DFT results

We ran HISS on a Si vacancy with added 3 H near the interface of SiO2 on the polar faces of 4H-SiC (d = 0.7 Å into 4H-SiC, interface 1: SiO<sub>2</sub>/Si-face 4H-SiC(0001)) (remark: one site in one model; one charge is only metastable; the passivant doesn't stay bonded at the defect; the defect moves or rebonds away from this site; includes a wider rearrangement of the stack; its rebonding leaves an atom further out short of a bond; its depth differs with its charge; the same calculation in HSE06 missed its lab check) and found that its transition level above valence band of 4H-SiC (+5/+4) is -0.20 eV and its transition level above valence band of 4H-SiC (+3/+1) is -0.56 eV.